Computed values

Formula  Case  Theory  Remark  non-dissociative adsorption energy (negative if bound) [eV]
β-Si$_3$N$_4$(0001) with mixed OH/NH termination (6.0 and 6.0 groups per nm², respectively)  (1-ethyl-1,4-cyclohexadiene)(ethylbenzene)ruthenium adsorbed, 1.50 nm² periodic slab model  HSE06-D3(BJ)//r2SCAN+rVV10  not checked against measurements; the slab has a lower form  -0.96
methylated a-SiO$_2$ slab modeling SiOCH, bearing 2.8 Si-CH$_3$ groups and 1.4 OH groups per nm²  tricarbonyl(trimethylenemethane)ruthenium adsorbed on a full inhibitor layer of pivalic acid (bound by tBuCOOH + OH* → C5H9O2* + H2O; 0.7 per nm²), 1.45 nm² periodic slab model  rev-vdW-DF2//r2SCAN+rVV10  not checked against measurements; one patch of a glass that a learned potential made; the slab may have a lower form  -0.50
clean (0001) surface of ruthenium  bis(ethylcyclopentadienyl)ruthenium adsorbed on a full inhibitor layer of pentanenitrile (bound by BuCN → C5H8N* + ½ H2; 2.5 per nm²), 1.57 nm² periodic slab model  rev-vdW-DF2//r2SCAN+rVV10  not checked against measurements  -0.77
clean (111) surface of copper  HfCl4 adsorbed on a full inhibitor layer of HCOOH (bound by HCOOH → CHO2* + ½ H2; 6.7 per nm²), 1.48 nm² periodic slab model  optB88-vdW//r2SCAN+rVV10  not checked against measurements; the inhibitors move aside, over an unknown barrier  -1.70